According to rev-vdW-DF2, W2N3H (No. 194) has a formation energy of -0.49 eV/atom. According to r2SCAN+rVV10, ScBaKH6 (No. 216) has a formation energy of -0.43 eV/atom. According to r2SCAN+rVV10, CdBaSb2 (No. 129) has a formation energy of -0.77 eV/atom. According to HSE, sodium beta-alumina (NaAl11O17) has a formation energy of -3.08 eV/atom.